DFT results

We ran DFT-r2SCAN on LAMOX (La2Mo2O9) (space group #1) and found that its G is 36 GPa and its Young's modulus E is 94 GPa. We ran r2SCAN+rVV10 on a (001)-oriented surface of KAl5Sb4Te2 (space group #119) and found that its ionisation energy is 2.4 eV.